Compound	Symmetry	System	Functional	Remark	γ_surf [J m⁻²]
NiCu2Al intermetallic	I4/mmm	(100) surface plane, 5.3 Å film	PBEsol	-	2.04
AgBi2S3Cl	P21/m	(010) surface, 7.9 Å film	LDA	doubtful: it includes the strain energy of another functional's geometry	0.66
HfTiMo2N4 (hafnium titanium molybdenum nitride)	C2/m	(010) surface plane, 5.8 Å film	r2SCAN+rVV10	-	2.47
Ta8Cr intermetallic	I4/mmm	(110) surface plane, 13.8 Å film	vdW-DF3-opt2	doubtful: it includes the strain energy of another functional's geometry	2.61
BaAu2Si (barium gold silicide)	I4_1/amd	(110) surface plane, 5.6 Å film	LAK	doubtful: it includes the strain energy of another functional's geometry	0.52
Ir2CoAl intermetallic	P3m1	(11-20) surface plane, 4.1 Å film	HSE06	doubtful: it includes the strain energy of another functional's geometry	2.33
RbK2H2F(110) surface	I4/mmm	5.6 Å film	HSE06	-	0.14
Pt4CuGa intermetallic	C2/m	(110) surface plane, 10.8 Å film	r2SCAN	-	1.79